DFT results

At the r2SCAN+rVV10 with HSE06 band edges level, Ba4Ta2O9(0001) [P6_3/m] deposited on GdInO3(11-20) [P6_3cm] (remark: 4f levels left out) shows a valence band offset ΔE_v (positive if lower in GdInO3) of -0.0482 eV and a conduction band offset ΔE_c (positive if lower in GdInO3) of 2.01 eV.

At the r2SCAN+rVV10 level, Fm-3m Au(111) on P63/mmc CuS(0001) shows a shortest interfacial contact distance of 2.59 angstrom.

According to r2SCAN+rVV10, the Y2SiO5(10-1) [C2/c]/ZrGeO4(112) [I4_1/a] interface has a separation work of 1.62 J/m^2, a shortest interfacial contact distance of 1.75 angstrom and an interface dipole barrier of -0.634 eV.

According to r2SCAN+rVV10 with HSE06 band edges, TaIr3(100) [Pm-3m] on a SnO(001) [P4/nmm] substrate (remark: this method failed a lab check: a barrier's change between two metals on one substrate) has an n-type Schottky barrier of -0.372 eV and a p-type Schottky barrier of 0.614 eV.

According to r2SCAN+rVV10 with HSE06 band edges, Ho2O2Se(0001) [P-3m1] deposited on Bi2Te3(0001) [R-3m] (remark: 4f levels left out) has a valence band offset ΔE_v (positive if lower in Bi2Te3) of 0.617 eV and a conduction band offset ΔE_c (positive if lower in Bi2Te3) of 3.32 eV.

At the r2SCAN+rVV10 with HSE06 band edges level, LaCd(110) [Pm-3m] on a CaZrO3(010) [Pnma] substrate, coincidence cell 2 (remark: this method failed a lab check: a barrier's change between two metals on one substrate) shows an n-type Schottky barrier of 1.01 eV and a p-type Schottky barrier of 4.62 eV.

At the r2SCAN+rVV10 level, the Ho(0001) [P6_3/mmc]/Dy2O3(110) [Ia-3] interface, coincidence cell 2 (remark: this method failed a lab check: work of separation) shows a separation work of 1.92 J/m^2.

According to r2SCAN+rVV10, the Pb3O4(100) [Pbam]/Ge(110) [Fd-3m] interface has a separation work of 1.83 J/m^2, a shortest interfacial contact distance of 1.77 angstrom and an interface dipole barrier of 0.536 eV.

At the r2SCAN+rVV10 level, the ZrRu(110) [Pm-3m]/MnPt(110) [P4/mmm] interface shows a separation work of 4.17 J/m^2, a shortest interfacial contact distance of 2.69 angstrom and a ΔΦ (ZrRu relative to MnPt) of -0.254 eV.

According to r2SCAN+rVV10, R-3c Ga2O3(0001) on R-3m Bi2Te3(0001) has a separation work of 0.389 J/m^2, a shortest interfacial contact distance of 2.77 angstrom and an interface dipole barrier of 0.674 eV.

According to r2SCAN+rVV10, the LaCu2(10-11) [P6/mmm]/Mo2N(001) [I4_1/amd] interface, coincidence cell 2 has a separation work of 2.73 J/m^2, a shortest interfacial contact distance of 2.00 angstrom and a ΔΦ (LaCu2 relative to Mo2N) of -0.557 eV.

At the r2SCAN+rVV10 level, P21/c BaO2H2(10-1) on P-3m1 CaCd2Sb2(0001) shows a separation work of 0.719 J/m^2, a shortest interfacial contact distance of 2.25 angstrom and an interface dipole barrier of -1.57 eV.

According to r²SCAN, GaN with an a-Hf0.8Sm0.2O1.9 overlayer (remark: a learned potential made the glass) has a dielectric film density of 8.87 g/cc and an electronic dielectric constant of the gate insulator of 4.17.

At the r2SCAN+rVV10 level, Fm-3m HfC(100) on C2/m Lu2Si2O7(010), fit 2 shows a shortest interfacial contact distance of 2.29 angstrom and an interface dipole barrier of 1.55 eV.

At the r2SCAN+rVV10 level, the NiSi3P4(100) [I-42m]/TaON(100) [P2_1/c] interface shows a separation work of 0.709 J/m^2, a shortest interfacial contact distance of 1.80 angstrom and an interface dipole barrier of -0.770 eV.

At the r2SCAN+rVV10 level, the Ti2AlC(0001) [P6_3/mmc]/LaRh2(111) [Fd-3m] interface shows a separation work of 3.18 J/m^2, a shortest interfacial contact distance of 2.61 angstrom and a ΔΦ (Ti2AlC relative to LaRh2) of 1.73 eV.

At the r2SCAN+rVV10 level, the YRh2(110) [Fd-3m]/Mo(110) [Im-3m] interface shows a separation work of 4.52 J/m^2, a shortest interfacial contact distance of 2.39 angstrom and a ΔΦ (YRh2 relative to Mo) of -0.491 eV.

At the r2SCAN+rVV10 with HSE06 band edges level, InP(110) [F-43m] deposited on SrF2(110) [Fm-3m] shows a valence band offset ΔE_v (positive if lower in SrF2) of 5.04 eV and a conduction band offset ΔE_c (positive if lower in SrF2) of -2.65 eV. In experiments on the interface of SrF2 with InP, the valence band offset is 6.4 eV (in size, (001) face, photoemission) and the conduction band offset is 3.46 eV (in size, (001) face, photoemission).

According to r2SCAN with HSE06 band edges, AlAs(110) with a Zr overlayer (remark: this method failed a lab check: a barrier's change between two contacts on one III–V crystal; this method failed a lab check: a barrier's change between two nitrides or other such compounds on Si or Ge) has an n-type Schottky barrier of 0.634 eV and a p-type Schottky barrier of 1.36 eV.

At the r2SCAN+rVV10 level, BaF2(110) covered by NiAl(110) (remark: this method failed a lab check: a work of adhesion's change between two substrates) shows an ideal work of separation (W_sep) of 0.510 J/m^2, a work of adhesion (lesser of the work of separation and twice the metal surface energy) of 0.506 J/m^2 and a contact angle (CA) of 138 degrees.

At the r2SCAN+rVV10 level, the SrNiF6(11-20) [R-3m]/Na2S(111) [Fm-3m] interface shows a separation work of 0.933 J/m^2, a shortest interfacial contact distance of 2.23 angstrom and an interface dipole barrier of 3.24 eV.

At the r2SCAN+rVV10 with HSE06 band edges level, a bilayer with MoS2 on top of MoTeS (remark: this method failed a lab check: barrier for holes) shows a valence band offset ΔE_v (positive if lower in MoS2) of 0.0121 eV.

According to r2SCAN+rVV10, the CuInSe2(101) [I-42d]/AlSb(110) [F-43m] interface has a separation work of 0.829 J/m^2, a shortest interfacial contact distance of 2.44 angstrom and an interface dipole barrier of 0.257 eV.

According to r2SCAN+rVV10 with HSE06 band edges, CuInSe2(101) [I-42d] deposited on TiO2(110) [P4_2/mnm] has a valence band offset ΔE_v (positive if lower in TiO2) of 2.51 eV and a conduction band offset ΔE_c (positive if lower in TiO2) of -0.124 eV.

At the r2SCAN+rVV10 level, P-3m1 MgCl2(0001) on Fdd2 PdF4(110), fit 2 shows a separation work of 0.163 J/m^2, a shortest interfacial contact distance of 2.80 angstrom and an interface dipole barrier of -0.820 eV.

At the r2SCAN+rVV10 level, the SnSe(010) [Cmcm]/AlN(10-10) [P6_3mc] interface shows a separation work of 0.960 J/m^2, a shortest interfacial contact distance of 2.26 angstrom and an interface dipole barrier of -0.0365 eV.

At the r2SCAN+rVV10 with HSE06 band edges level, Fm-3m Rh(100) on Fd-3m C(100) (remark: this method failed a lab check: a barrier's change between two metals on one substrate) shows an n-type Schottky barrier of 4.14 eV and a p-type Schottky barrier of 1.17 eV.

According to r2SCAN+rVV10 with HSE06 band edges, P42/mnm TaO2(110) on Fm-3m GeTe(111) (remark: this method failed a lab check: a barrier's change between two metals on one substrate) has an n-type Schottky barrier of 0.567 eV and a p-type Schottky barrier of -0.286 eV.

At the r2SCAN+rVV10 with HSE06 band edges level, LaSF(001) [P4/nmm] deposited on GaAs(110) [F-43m], coincidence cell 2 shows a valence band offset ΔE_v (positive if lower in GaAs) of -2.36 eV and a conduction band offset ΔE_c (positive if lower in GaAs) of -1.31 eV.

According to r2SCAN+rVV10 with HSE06 band edges, LaGaO3(100) [Pnma] deposited on CdTe(110) [F-43m] has a valence band offset ΔE_v (positive if lower in CdTe) of -2.42 eV and a conduction band offset ΔE_c (positive if lower in CdTe) of 1.79 eV.

According to r2SCAN+rVV10 with HSE06 band edges, a PtTe2 contact to monolayer GaTe (remark: this method failed a lab check: a barrier's change between two contacts, against spectra) has an n-type Schottky barrier of 0.814 eV and a p-type Schottky barrier of 1.31 eV.

According to r2SCAN+rVV10 with HSE06 band edges, PrH2(110) [Fm-3m] on a CaBr2(110) [Pnnm] substrate (remark: this method failed a lab check: a barrier's change between two metals on one substrate; 4f levels left out) has an n-type Schottky barrier of 0.744 eV and a p-type Schottky barrier of 5.14 eV.